GeSi4 [Cm] by DFT (r2SCAN) (remark: doubtful: it includes the strain energy of another functional's geometry) -> formation energy 0.01 eV/atom